Simulation summary

Task: estimate the PBEsol result for the (010) surface of orthorhombic MnNiGe (Pnma) (7.3 Å film).
Answer: surface energy per unit area 2.10 J/m²

Task: estimate the PBEsol result for trigonal TaMo5 (10-10) (P-3m1) (slab thickness = 15.5 Å).
Answer: surface energy per unit area 3.34 J/m²

Q: What does LDA give for trigonal MgYNi2Si2 (11-20) (P-3m1) (slab thickness = 4.0 Å) (remark: doubtful: it includes the strain energy of another functional's geometry)?
A: The surface energy per unit area is 1.61 J/m².

Q: What does HSE06 give for orthorhombic Sr2Cu3O5 (100) (Cmmm) (slab thickness = 5.8 Å) (remark: doubtful: it includes the strain energy of another functional's geometry)?
A: The surface energy per unit area is 0.83 J/m².

Task: estimate the r²SCAN result for the (101) surface of La4YGa5 (P4/mmm) (14.4 Å film).
Answer: surface energy per unit area 1.19 J/m²

Q: What does PBEsol give for hexagonal ZrNb3N4 (11-20) (P-6m2) (slab thickness = 4.5 Å)?
A: The surface energy per unit area is 2.76 J/m².

Task: estimate the r2SCAN+SOC result for tetragonal Ta2W (001) (I4/mmm) (slab thickness = 4.9 Å).
Answer: surface energy per unit area 2.94 J/m²

Task: estimate the PBEsol result for the (010) surface of Ni2Si (Pmmn) (9.4 Å film).
Answer: surface energy per unit area 2.21 J/m²

Task: estimate the PBEsol result for rhombohedral Cd3Zn2SeTe4 (11-20) (R3m) (slab thickness = 8.8 Å).
Answer: surface energy per unit area 0.27 J/m²

Q: What does r²SCAN give for cubic Ra2Si (311) (Fm-3m) (slab thickness = 9.7 Å)?
A: The surface energy per unit area is 0.40 J/m².

Task: estimate the HSE06 result for orthorhombic NiYb (010) (Pnma) (slab thickness = 11.7 Å) (remark: doubtful: it includes the strain energy of another functional's geometry).
Answer: surface energy per unit area 1.09 J/m²

Task: estimate the PBEsol result for monoclinic CsRbSb2S4 (100) (C2) (slab thickness = 19.7 Å).
Answer: surface energy per unit area 0.19 J/m²